{"formula": "Hg2ZnCdTe4", "sg": "I-42m", "xc": "r2SCAN", "computed bandgap [eV]": 0.37}